DFT results

Compound  Space group  Method  Lightness (L*)  a* coordinate in CIELAB color space  CIE b*  CIELAB chroma C*
W2Ti  I4/mmm  r²SCAN  79  1  1  1